crystal & system & theory & remark & energy of the transition state relative to the gas-phase reactant [eV] \\
\hline
dissociation of adsorbed HCOOH into adsorbed HCO and OH on Ir(111) with 1.9 cyclopentadienyl (Cp) per nm² already adsorbed & slab cell with a surface area of 1.61 nm² & RPBE//rev-vdW-DF2 & the layer has a lower arrangement that the search missed; any barrier to entering the layer is left out & 0.74 \\
Rh(acac)(CO)2* → Rh(acac)(CO)* + CO* on Rh(211) with 5.6 Al per nm² preadsorbed & 1.78 nm² cell, acac: acetylacetonate & optB88-vdW//rev-vdW-DF2 & the same calculation in rev-vdW-DF2 missed its lab check on clean surfaces' barriers & -5.29 \\